When interstitial H in Cu3ScS3 (R-3) is calculated with r²SCAN, against HSE06's band edges, the defect's donor level, below the conduction-band bottom is 0.78 eV, the defect's acceptor level, above the valence-band top is 1.17 eV, the defect's deepest level, from the nearer band edge is 0.78 eV and the formation energy of interstitial H⁺ at the valence-band top is 1.10 eV. We ran DFT (r2SCAN) on TlHf9TaO21 (P-1) and found that its magnetic moment is 0.00 μB/atom. We ran DFT (r2SCAN) on Re4C2N (P6_3/mmc, No. 194) and found that its volume is 10.7 Å³/atom. When the (001) surface of Pa2GeSe (I41/amd) is calculated with RPBE, the adsorption energy of H by RPBE is -0.05 eV. We ran DFT (r2SCAN) on Sr3Ir2O9 (R-3, No. 148) and found that its density is 7.18 g/cm³ and its cohesive energy is 5.09 eV/atom. We ran DFT (r2SCAN) on Cu2HgGeSeS3 (Cm) and found that its formation energy is -0.35 eV/atom. We ran DFT (r2SCAN) on Ag3BiRu2(SO4)6 (P-1) and found that its shear modulus is 20 GPa and its Young's modulus is 52 GPa. We ran DFT (r2SCAN) on GaNb2O5 (P2_1/m, No. 11) and found that its shear modulus is 17 GPa and its Young's modulus is 47 GPa. When Mn7Al17O32 (P-43m, No. 215) is calculated with DFT (r2SCAN), the largest atomic moment is 3.92 μB, the magnetisation is 0.11 T, the size of the spin polarisation at Fermi level is 50 % and the lead of parallel spins over the best other order is -28 meV per magnetic atom. When titanium diphosphide (TiP2) (I4/mcm, No. 140) (slab: large) is calculated with DFT (r2SCAN), the adsorption energy of COOH by r2SCAN is -1.21 eV. When the monoclinic Cu2SiS3(110) surface (Cc, No. 9) is calculated with DFT (r2SCAN), the surface energy is 0.42 J/m2. We ran DFT (r2SCAN) on the CaAl3(112) surface (Cmcm, No. 63) and found that its surface energy is 0.75 J/m2. When gadolinium disilicate (Gd2Si2O7) (C2/m, No. 12) is calculated with DFT (r2SCAN), the bulk modulus is 141 GPa. We ran DFT (r2SCAN) on NiAlF7 (P21/c) and found that its volume is 11.0 Å³/atom. We ran r²SCAN+rVV10 on RbHf4N5 (R-3m, No. 166) and found that its shear modulus is 107 GPa and its Young's modulus is 270 GPa. We ran DFT (r2SCAN) on Zr4Cd2GaN2 (R3m, No. 160) and found that its density is 7.31 g/cm³, its energy above competing phases is 69 meV/atom, its cohesive energy is 5.17 eV/atom and its states at Fermi level is 0.37 per eV per atom. When the Rb2CaSiO4(100) surface (I-4, No. 82) is calculated with DFT (r2SCAN), the ionization potential is 4.85 eV. When KHf7TaC2N8 (Pm, No. 6) is calculated with DFT (r2SCAN), the density is 10.14 g/cm³, the cohesive energy is 7.21 eV/atom and the states at Fermi level is 0.105 per eV per atom. When the (001) facet of calcium iron arsenide (CaFe2As2) (I4/mmm, No. 139) (slab: large) is calculated with DFT (r2SCAN), the adsorption energy of H by r2SCAN is 0.55 eV, the adsorption energy of CO by r2SCAN is -0.54 eV and the adsorption energy of H less that of CO by r2SCAN is 1.10 eV. We ran r²SCAN+rVV10 on LiRhCdSn (F-43m) and found that its density is 8.59 g/cm³, its energy above competing phases is 1 meV/atom, its cohesive energy is 3.48 eV/atom and its states at Fermi level is 0.36 per eV per atom. When the Sr5As2Te2(131) surface (Cmcm, No. 63) is calculated with r²SCAN+rVV10, the surface energy is 0.59 J/m2. When MgV2O5 (Cmcm, No. 63) is calculated with r²SCAN+U+rVV10, the density is 3.42 g/cm³ and the energy above competing phases is 41 meV/atom. When the (30-1) surface of ScBO3 (C2/c) is calculated with DFT (r2SCAN), the surface energy is 0.82 J/m2. We ran DFT (r2SCAN) on the (101) facet of lanthanum sulfochloride (LaSCl) (P4/nmm, No. 129) and found that its surface energy is 0.37 J/m2.